| formula | space group | case | method | remark | EA [eV] |
|---|---|---|---|---|---|
| SnSO4 | Pnma | sheet, 2 layers | DFT-LDA | - | 4.25 |
| trigonal Cd2HgS2Se(11-20) surface | P3m1, No. 156 | t_film = 8.5 Å | GGA-PBEsol | - | 4.65 |
| orthorhombic CaH2(010) surface | - | t_film = 3.5 Å | PBE0@PBE | - | 0.83 |
| orthorhombic In3Ga2As5(100) surface | Imm2, No. 44 | t_film = 6.3 Å | PBE0 | - | 4.06 |
| rhombohedral In5P3Sb2(11-20) surface | R3m, No. 160 | t_film = 8.7 Å | GGA-PBEsol | - | 3.92 |
| scheelite-type PbWO4(001) surface | I41/a, No. 88 | t_film = 6.0 Å | GGA-PBE | - | 3.28 |
| O3-type NaCrS2(11-20) surface | R-3m, No. 166 | t_film = 5.3 Å | HSEsol | doubtful: the cells may be in different spin or electronic states, so their differences needn't come from the stated change | 3.98 |
| Al3GaP4 | Cm | (010) surface, 5.8 Å film | PBE0@PBE | - | 3.97 |